DFT results

| crystal | symmetry | method | result |
|---|---|---|---|
| ThPt$_2$Ge$_2$ | No. 129 | r2SCAN meta-GGA | resistivity times mean free path along worst axis 35.2 ×10⁻¹⁶ Ω m² |
| ZrCu$_2$Zn | No. 194 | r2SCAN meta-GGA | resistivity times mean free path along worst axis 19.2 ×10⁻¹⁶ Ω m² |
| BaMgAu$_2$In | No. 119 | r2SCAN meta-GGA | resistivity times mean free path along worst axis 21.8 ×10⁻¹⁶ Ω m² |
| ZrNiSn | P63mc | r2SCAN meta-GGA | resistivity times mean free path along worst axis 113 ×10⁻¹⁶ Ω m² |
| Ti$_3$Cu$_4$Si$_2$ | No. 189 | r2SCAN meta-GGA | resistivity times mean free path along worst axis 28.3 ×10⁻¹⁶ Ω m² |
| La$_2$Zn$_{12}$Al$_5$ | No. 166 | r2SCAN meta-GGA | resistivity times mean free path along worst axis 18.2 ×10⁻¹⁶ Ω m² |
| La$_4$Ge$_2$Bi | No. 122 | r2SCAN meta-GGA | resistivity times mean free path along worst axis 67.5 ×10⁻¹⁶ Ω m²; spin polarisation of current 39 % |
| YPd2Ga2 | I4/mmm | r2SCAN meta-GGA | resistivity times mean free path along worst axis 20.1 ×10⁻¹⁶ Ω m² |
| BaPdAuBi$_2$ | No. 11 | r²SCAN+rVV10 | resistivity times mean free path along worst axis 35.9 ×10⁻¹⁶ Ω m² |
| Mg$_2$PtIn | No. 194 | r2SCAN meta-GGA | resistivity times mean free path along worst axis 22.4 ×10⁻¹⁶ Ω m² |
| NiPd$_{14}$Zn | No. 38 | r2SCAN meta-GGA | resistivity times mean free path along worst axis 14.2 ×10⁻¹⁶ Ω m²; spin polarisation of current 21 % |
| LaYPS | No. 160 | r2SCAN meta-GGA | resistivity times mean free path along worst axis 18.8 ×10⁻¹⁶ Ω m² |
| Sc9Al3O2 | P-3m1 | r2SCAN meta-GGA | resistivity times mean free path along worst axis 32.3 ×10⁻¹⁶ Ω m²; spin polarisation of current 8 % |
| In$_4$SnBi | No. 51 | r2SCAN meta-GGA | resistivity times mean free path along worst axis 18.3 ×10⁻¹⁶ Ω m² |
| BaTl$_3$ | No. 63 | r2SCAN meta-GGA | resistivity times mean free path along worst axis 85.2 ×10⁻¹⁶ Ω m² |
| TiV$_5$Au$_2$ | No. 115 | r2SCAN meta-GGA | resistivity times mean free path along worst axis 19.8 ×10⁻¹⁶ Ω m² |
| SmRu$_2$Ge$_2$ | No. 139 | r2SCAN meta-GGA | resistivity times mean free path along worst axis 19.9 ×10⁻¹⁶ Ω m² |
| Cu2NiPSe4 | P1 | r2SCAN meta-GGA | resistivity times mean free path along worst axis 438 ×10⁻¹⁶ Ω m² |
| Ni$_{14}$AlGe | No. 123 | r2SCAN meta-GGA | resistivity times mean free path along worst axis 11.7 ×10⁻¹⁶ Ω m²; spin polarisation of current 46 % |
| Zr$_3$PdPt$_2$Zn$_2$In | No. 38 | r2SCAN meta-GGA | resistivity times mean free path along worst axis 38.8 ×10⁻¹⁶ Ω m² |
| PdAu$_6$Al | No. 38 | r2SCAN meta-GGA | resistivity times mean free path along worst axis 14.3 ×10⁻¹⁶ Ω m² |
| ordered Sr$_{0.5}$Ca$_{0.5}$PdAl$_2$ | No. 38 | r2SCAN meta-GGA | resistivity times mean free path along worst axis 20.4 ×10⁻¹⁶ Ω m² |
| ScMgZrTi | No. 99 | r2SCAN meta-GGA | resistivity times mean free path along worst axis 41.9 ×10⁻¹⁶ Ω m² |
| MgAuGa | No. 189 | r2SCAN meta-GGA | resistivity times mean free path along worst axis 16.0 ×10⁻¹⁶ Ω m² |